triclinic Bi$_{4}$STe$_{5}$ (P1), substitutional cadmium on the bismuth site (Cd$_\text{Bi}$) (site 4 of 4), site fraction 1/12 by r2SCAN+D3(BJ) -> substitution energy 0.4 eV
monoclinic InSc$_{3}$Y$_{2}$N$_{6}$ (P2/m), substitutional carbon on the nitrogen site (C$_\text{N}$) (next to 4 Sc and 2 Y), site fraction 1/12 by GGA-PBEsol -> substitution energy 4.0 eV
rhombohedral Sb$_{2}$Se$_{2}$Te (R3m), substitutional germanium on the antimony site (Ge$_\text{Sb}$) (next to 6 Se), site fraction 1/14 by MACE-MPA-0+D3(BJ) (machine-learned potential) -> substitution energy 0.1 eV
Cd2ZnSSe2 (P3m1), Al substituting for Zn, 1 in 4 by GGA-PBEsol -> substitution energy 0.5 eV
hP12-WB2 (P63/mmc), Ge substituting for W, 1 in 16 by optPBE-vdW (remark: doubtful: it includes the strain energy of another functional's geometry) -> substitution energy 4.1 eV
D0c AlPt$_{3}$, substitutional tantalum on the aluminum site (Ta$_\text{Al}$), site fraction 1/8 by r2SCAN+SOC (remark: doubtful: it includes the strain energy of another functional's geometry) -> substitution energy -0.5 eV
tetragonal Cu$_{4}$CsS$_{3}$ (P4/mmm), substitutional cobalt on the copper site (Co$_\text{Cu}$), site fraction 1/16 by GGA-PBEsol -> substitution energy 0.2 eV
TiSnS3Se (Imm2), Sb substituting for Se, 1 in 6 by r2SCAN+SOC (remark: doubtful: it includes the strain energy of another functional's geometry) -> substitution energy 1.3 eV
SrIr2Ge2 (I4/mmm), Pt substituting for Ir, 1 in 10 by optB88-vdW (remark: doubtful: it includes the strain energy of another functional's geometry) -> substitution energy -0.3 eV
delta-Ni$_{2}$Al$_{3}$, substitutional lithium on the nickel site (Li$_\text{Ni}$), site fraction 1/12 by r²SCAN -> substitution energy 1.7 eV
L12 titanium trialuminide, substitutional sodium on the titanium site (Na$_\text{Ti}$), site fraction 1/8 by MACE-MPA-0 (machine-learned potential) -> substitution energy 1.9 eV
chalcopyrite copper aluminum diselenide, substitutional sulfur on the selenium site (S$_\text{Se}$), site fraction 1/16 by HSE (remark: doubtful: it includes the strain energy of another functional's geometry) -> substitution energy -0.2 eV
monoclinic SnPbSr$_{2}$O$_{6}$ (P2$_{1}$/c), substitutional antimony on the lead site (Sb$_\text{Pb}$), site fraction 1/4 by WC -> substitution energy -1.7 eV
orthorhombic GaPd$_{4}$La (Cmmm), substitutional indium on the gallium site (In$_\text{Ga}$), site fraction 1/6 by r2SCAN+SOC (remark: doubtful: it includes the strain energy of another functional's geometry) -> substitution energy 0.4 eV
cubic yttrium hexaboride (YB$_{6}$) (Pm$\bar{3}$m), substitutional vanadium on the yttrium site, site fraction 1/8 by SevenNet-0 (machine-learned potential) -> substitution energy 1.5 eV
tetragonal CrV$_{7}$ (I4/mmm), substitutional nickel on the chromium site (Ni$_\text{Cr}$), site fraction 1/4 by PET-OMat-S (machine-learned potential) -> substitution energy -0.6 eV